DFT results

According to r2SCAN+rVV10, a free-standing (010) slab of monoclinic (P21/c) HfO2 with 6 cation layers (with 2 H2O taken up on each face per 26 Å² cell) (remark: not checked against measurements; sensitive to the arrangement of H; the k-mesh can miss a band edge) has an ionisation energy I (mean of top and bottom faces) of 6.04 eV, an electron affinity averaged over both surfaces of 1.33 eV and a computed band gap Eg (counting any surface states) of 4.70 eV.
At the one-shot HSE06 on r2SCAN+rVV10 orbitals and geometries level, a free-standing (011) slab of monoclinic (P21/c) ZrO2 with 8 cation layers (with 1 × (3 O replaced by 2 N) on each face per 38 Å² cell) (remark: not checked against measurements; the k-mesh can miss a band edge) shows an ionisation energy I (mean of top and bottom faces) of 5.71 eV, an electron affinity averaged over both surfaces of 1.43 eV and a computed band gap Eg (counting any surface states) of 4.28 eV.
At the r2SCAN+rVV10 level, a free-standing (011) slab of monoclinic (P21/c) Hf0.5Zr0.5O2 with 6 cation layers (Hf and Zr in alternate planes, bare) (remark: the same calculation in HSE06 missed its lab check; the k-mesh can miss a band edge) shows a bulk-referenced ionization potential (average of the two surfaces) of 6.31 eV.